First-principles data

We ran r2SCAN on NbCr2 on InGaP2 (001) and found that its interfacial energy per unit area (γ_int) is 0.15 J m-2.
We ran r²SCAN+rVV10 on a Sn (100)/ZrSi (210) (FeB structure) stack and found that its reversible work per unit area to separate the interface into two free surfaces is 1.61 J m-2, its adhesion work (no more than twice the surface energy of the metal) is 1.19 J m-2, its contact angle (CA) is 0 degrees and its interfacial spacing d is 2.33 Å.